DFT results

hybrid DFT (HSE06) gives Zr4InN2S in P-6m2 (on the lattice of Zr4InC2S) a theoretical band gap of 0.00 eV.
DFT (r2SCAN) predicts that Sc2Se3 in C2/c has a theoretical band gap of 0.94 eV. Experimentally, Sc2Se3 (Fddd) has a band gap of 2.13 eV.
WC predicts that orthorhombic Ta₄W₃Al in Pmmm has a theoretical band gap of 0.00 eV.
r2SCAN+rVV10 gives VTiGe in P-62m a theoretical band gap of 0.00 eV.